wurtzite indium(III) nitride (11-20) surface, 7.2 Å thick layer by r2SCAN0 => CBM depth below vacuum 4.3 eV [experiment: InN (P63mc): electron affinity 5.8 eV (approximate)]
Ti<sub>2</sub>TaVSi<sub>4</sub> in Pmm2, Zr-for-vanadium substitution (Zr<sub>V</sub>), on 1 of 4 sublattice sites by DFT (PBE) => length of lattice vector a 3.576 Å, unit cell dimension b 7.467 Å, length of lattice vector c 4.474 Å, average distance from the impurity site to the 12 nearest atoms 2.880 Å, relative change in mean atomic volume 2.312 %
Ti<sub>5</sub>C<sub>2</sub>N<sub>3</sub> in Immm by MACE-MPA-0 (machine-learned potential) (remark: without LO-TO splitting) => highest phonon wavenumber at q = 0 (without LO–TO splitting) 625 1/cm
SnSi<sub>2</sub>Ge<sub>3</sub> in P1, neutral Si antisite on the Ge site (SiGe) (site 1 of 6), pure-element reservoirs, 24-atom supercell by DFT (PBEsol) (remark: doubtful) => defect formation enthalpy ΔH<sub>f</sub> 0.1 eV